Calculated properties

U4Pd3PtAu16 (space group P-43m, No. 215) | DFT (r2SCAN) (remark: doubtful: it includes the strain energy of another functional's geometry) | energy of mixing from UPdAu4 and UPtAu4 in the F-43m structure: -170.1 meV/atom